{"compound": "AgAl4", "space_group": "R-3m", "system": "-1.2% uniaxial strain along [1-100]", "method": "DFT (LDA)", "density of states N(E) averaged over approximately EF ± 0.2 eV [states/eV per atom]": 0.317}